DFT results

We ran r2SCAN meta-GGA on a Zn atom (neighbours O at 1.90, 1.99, 2.01 and 2.02 Å; nearest metal In at 2.97 Å; 4.32 Å from the defect) at an O vacancy (charge +1; the missing O was bonded to 1 In and 2 Zn; nearest metals In at 1.9 Å, Zn at 2.4 Å, Zn at 2.7 Å, Ga at 3.2 Å and Ga at 3.4 Å) in low-density amorphous structure of InGaZnO4 at 4.75 grams per cubic centimetre (remark: a learned potential made the glass; this form is never the stable one in HSE06) and found that its spin-up minus spin-down s-electron count in the atomic PAW sphere is 0.005 electrons, its n_p↑ − n_p↓ within the atomic PAW sphere is 0.002 electrons and its d-orbital spin population in the atom's PAW sphere is 0.001 electrons.